Calculated properties

cubic NiBe3 (Fm-3m), (110) facet
functional: DFT-r2SCAN
remark: on (110), with the saddle 0.18 eV below the gas
barrier to splitting gaseous H2S in r2SCAN: 0.00 eV

rhombohedral CuZr2N2S2 (R3m), (10-11) facet
functional: DFT-r2SCAN
surface energy: 0.90 J/m²

SrBi7V8O32 (P1)
functional: DFT-r2SCAN
computed band gap: 0.57 eV

ZnAlSiN3 (P21)
functional: DFT-r2SCAN
bulk modulus: 213 GPa

hexagonal Mg4Zn2As2Te3 (P6_3/mmc), (11-21) facet
functional: r2SCAN+rVV10
surface energy: 0.72 J/m²

Ba2SiTe2S2 (P21/m)
functional: r2SCAN+rVV10, without spin-orbit coupling, over all directions
electron effective mass: 0.58 electron masses

Zn5OS4 (I-4)
functional: DFT-r2SCAN
magnetic moment: 0.00 μB per atom

hexagonal CoRu3 (P6_3/mmc)
functional: DFT-r2SCAN
formation energy: 0.13 eV per atom